Simulation summary

At the HSE06 level, Hf4ScNb11C16 [No. 71] shows a mean density of states in a window of roughly ±0.4 eV centred on EF of 0.254 states/eV per atom.

According to LDA, Pt2In3 [No. 164] has a mean density of states in a window of roughly ±0.4 eV centred on EF of 0.269 states/eV per atom.

According to N12, ordered Hf0.5Zr0.5Ta2AlC4 [No. 1] has a mean density of states in a window of roughly ±0.4 eV centred on EF of 0.188 states/eV per atom and an energy relative to the composition-weighted average of HfTa2AlC4 and ZrTa2AlC4 in their P1 forms of 0.263 meV atom⁻¹.

According to HISS+SOC, Sn-site Bi (Bi_Sn) in HfTaSn2S8 [No. 12] (1 out of 4) has a mean density of states in a window of roughly ±0.4 eV centred on EF of 0.223 states/eV per atom.

According to MS-B86bl, Ga3SiSn4Bi4 [No. 8] has a mean density of states in a window of roughly ±0.4 eV centred on EF of 0.489 states/eV per atom.

According to r2SCAN, In-site Fe (Fe_In) (4-fold site) in In3S4 [No. 141] (1 out of 12) has a mean density of states in a window of roughly ±0.4 eV centred on EF of 0.274 states/eV per atom, a spin polarization around the Fermi energy of -22.96 %, a net spin magnetization integrated over the cell of 2.863 μ_B and a largest on-site spin moment of 3.028 μ_B.

At the BLYP level, N-site O (O_N) in Hf2ZrN [No. 65] (1 out of 9) shows a mean density of states in a window of roughly ±0.4 eV centred on EF of 0.546 states/eV per atom.

According to HSE06, Sn substituting for In in InAl5N5As [P3m1] (1 in 4) has a mean density of states in a window of roughly ±0.4 eV centred on EF of 0.060 states/eV per atom.